Calculated properties

According to DFT (r2SCAN), a copper dopant on a nickel site (site 3 of 3) in Pt₄PdNi₃Ge₈ in Cm, No. 8 (1 in 6) has a mean density of states in a window of roughly ±0.4 eV centred on EF of 0.295 states/eV per atom.
At the DFT (PBEsol) level, Sc₇Ga₅Ge₆O₃₀ in P1, No. 1 shows a Voigt–Reuss–Hill shear modulus of 60.33 GPa, a Young's modulus E in the Hill approximation of 160.0 GPa, a maximum zone-centre vibrational frequency of the computational cell of 842.3 cm-1, a ΔH_mix relative to Sc₂GeO₅ (C2/c) and Ga₂GeO₅ (C2/c) of 23.27 meV per atom, a Hill-averaged Poisson ratio of 0.326 and a polycrystalline P-wave velocity of 7.159 km s⁻¹.
According to hybrid DFT (HSE06), the (110) surface of LaYNiCu in F4̄3m, No. 216 (7.3 Å film) has a theoretical energy gap of 0.0 eV.
At the hybrid DFT (HSE06) level, a (100) film of Co2N (about 8 Å thick, with Cu for the outermost Co) shows a work function φ of 3.9 eV.
At the r2SCAN+SOC level, a sulfur dopant on a phosphorus site (site 2 of 4) in Ga₄NP₂As in Cm, No. 8 (1 in 12) (remark: doubtful: it includes the strain energy of another functional's geometry) shows an energy of substitution of 0.4 eV.
At the hybrid DFT (HSE06) level, W substituting for Mn in CrMnFeGa in F-43m (1 in 8) shows a mean density of states in a window of roughly ±0.4 eV centred on EF of 0.338 states/eV per atom.
At the PBEsol+SOC level, TaNi₅ in F4̄3m, No. 216 shows a mean density of states in a window of roughly ±0.4 eV centred on EF of 0.941 states/eV per atom.
At the r2SCAN+D3(BJ) level, the (100) surface of VAlO₃ in P2₁/m, No. 11 (14.7 Å film) (remark: not the ground state) shows a surface energy per unit area of 1.8 J m-2.